Compound & Symmetry & System & Functional & Remark & Result \\
\hline
SiO2 & P3_121, no. 152 & (11-20) cleavage, α-quartz structure, a corrugated cut whose sides interlock by 1.05 Å, with O outermost on both sides & r2SCAN & on a k-mesh that may miss the band edges & calculated E_g with the two halves rigidly pulled apart by 1.05 Å 2.41 eV; calculated E_g with the two halves rigidly pulled apart by 1.4 Å 1.18 eV; calculated E_g with the two halves rigidly pulled apart by 1.9 Å 0.22 eV; calculated E_g with the two halves rigidly pulled apart by 2.6 Å 0.42 eV; calculated E_g with the two halves rigidly pulled apart by 3.6 Å 0.17 eV \\
the reaction Ru(dmbd)(CO)3* + O* → Ru(CH3C(CH2)C(CH2)CH2)(CO)3* + OH* on Ru(10-15) precovered with 5.9 O per nm² & - & 1.69 nm² cell, dmbd: 2,3-dimethylbutadiene & harmonic transition-state theory on RPBE//rev-vdW-DF2 & the search may have missed a lower arrangement of the layer; may be too fast, as any rise to the separated fragments isn't counted & lg(k_f/s⁻¹) at 200 °C, site-normalised, unit coverages -3.4; lg(k_f/s⁻¹) at 300 °C, site-normalised, unit coverages -0.6; lg(k_f/s⁻¹) at 400 °C, site-normalised, unit coverages 1.4 \\